Simulation summary

Within r²SCAN+rVV10, ScHf3Te8 in R-3m, rhombohedral is found to have a ρλ product along the least favorable axis of 96.3 ×10⁻¹⁶ Ω m².
The 237Np Mössbauer spectrum of Ba2AlNpS6 in Fm-3m, cubic was studied in DFT-r2SCAN, where its Np IS vs. NpAl2 equals -18 mm/s and its Np quadrupole coupling constant equals 0.00 mm/s.
Nd2NiO4 in I4/mmm, tetragonal was studied in r²SCAN+U (remark: 4f levels left out; 4f moments left out), where its slope of Eg versus pressure equals -35.2 meV/GPa, its calculated ∂Eg/∂(ln V) equals 5.96 eV, its calculated derivative of the smallest direct gap with respect to ln V equals 4.62 eV, its log-log slope of magnetic moment versus volume equals 0.12 and its bulk modulus B equals 170 GPa.
Within r²SCAN+rVV10, C12H10CuIN6 in P-1 is found to have a number of electrons in occupied 1s states per H atom of 0.6, a H 1s-band center vs. VBM (occupied states) of -7.36 eV, a number of electrons in occupied 5p states per I atom of 5.5 and an I 5p-band center vs. VBM (occupied states) of -2.44 eV.
Within r²SCAN+rVV10, Y6PdTe5 in C2/m, monoclinic is found to have a Re εr at 633 nm wavelength of 2.3 and an ε2 at 633 nm of 5.7.
Zr3CrAl3Ge2 in P-62m, hexagonal was studied in DFT-r2SCAN, where its minimum chromium–aluminum bond distance d_min equals 2.57 Å, its minimum aluminum–germanium bond distance d_min equals 2.61 Å and its minimum zirconium–chromium bond distance d_min equals 2.81 Å.
Within DFT-r2SCAN, KPuO4 in C2/c, monoclinic is found to have an abs(m_spin) on Pu (SOC) of 0.89 Bohr magnetons.
Within DFT-r2SCAN, Ta6RuRh in I4/mmm, tetragonal is found to have a DOS at the Fermi level (SOC included) of 0.55 per eV per atom and a cohesion energy calculated with SO coupling of 7.36 eV atom⁻¹.
C14H11Cl2NO in Cc, monoclinic was studied in r²SCAN+rVV10, where its calculated band gap equals 3.66 eV.
Within DFT-r2SCAN, Sc3AlSe6 in Cmc21, orthorhombic is found to have a minimum aluminum–selenium bond distance d_min of 2.37 Å and a minimum scandium–selenium bond distance d_min of 2.68 Å.
Within DFT-r2SCAN, V4WRh in C2/m, monoclinic is found to have an unscreened plasma energy of the conduction electrons of 4.78 eV, a smallest principal value of unscreened ħω_p of 4.44 eV, a first (lowest) plasmon energy of 10.54 eV, a plasmonic figure of merit −ε′/ε″ at 633 nm of 0.11, a solar absorptivity of the opaque material of 35 % and a visible transmittance T_vis at a film thickness of 10 nm of 14 %.
Within r²SCAN+U, Ba2Mn(AsO4)2 in P21/c is found to have a stiffness coefficient c46 of 6.5 GPa.
Within DFT-r2SCAN, Ni5Pt6Ga in Immm, orthorhombic is found to have a number of electrons in occupied 3d states per Ni atom of 8.7, a Ni 3d-band center vs. EF (occupied states) of -2.03 eV, a number of electrons in occupied 5d states per Pt atom of 9.0, a Pt 5d-band center vs. EF (occupied states) of -3.72 eV, a number of electrons in occupied 4s states per Ga atom of 1.2 and a Ga 4s-band center vs. EF (occupied states) of -7.75 eV.
Fe2Pt3Zn in P4/mmm, tetragonal was studied in DFT-r2SCAN, where its magnetic moment per atom equals 1.22 Bohr magnetons per atom.
LaMg2Ge2 in P4/mmm, tetragonal was studied in DFT-r2SCAN, where its bulk modulus B equals 66 GPa.
V3MoMn2 in P4/mmm was studied in DFT-r2SCAN, where its wavelength of the dip in R(λ) equals 480 nm and its reflectivity at the dip wavelength equals 53 %.
TlNiUS3 in Cmcm, orthorhombic was studied in DFT-r2SCAN, where its abs(m_spin) on Ni (SOC) equals 0.65 Bohr magnetons, its abs(m_spin) on U (SOC) equals 1.56 Bohr magnetons and its total spin magnetization with SOC equals 0.91 μB per formula unit.
Within r²SCAN+U, barium cuprate (BaCuO2) in P4/mmm, tetragonal is found to have a volume of 15.1 Å3/atom.
Cu3Ag in C2/m, monoclinic was studied in DFT-r2SCAN, where its spectral reflectance R(λ) at 450 nm equals 56 %, its spectral reflectance R(λ) at 550 nm equals 67 %, its spectral reflectance R(λ) at 633 nm equals 76 % and its spectral reflectance R(λ) at 650 nm equals 79 %.
Ca3ScAu4 in P4/mmm, tetragonal was studied in DFT-r2SCAN, where its formation energy per atom equals -0.82 eV atom⁻¹.
Within r²SCAN+rVV10, Ce3TiSb5 in P63/mcm, hexagonal is found to have a log-log slope of magnetic moment versus volume of 0.95 and a bulk modulus B of 64.3 GPa.
Co6Ni5Rh in Cmmm, orthorhombic was studied in DFT-r2SCAN, where its density of states at the Fermi level equals 0.80 per eV per atom.
Hf2PtAu in P21/m was studied in DFT-r2SCAN, where its stiffness coefficient c44 equals 96.9 GPa, its stiffness coefficient c55 equals 35.7 GPa, its stiffness coefficient c66 equals 97.8 GPa, its stiffness coefficient c15 equals 44.6 GPa, its stiffness coefficient c25 equals -0.8 GPa and its stiffness coefficient c35 equals -21.4 GPa.
Within DFT-r2SCAN, BaCuHg2F8 in P-1, triclinic is found to have a volume of 15.3 Å3/atom.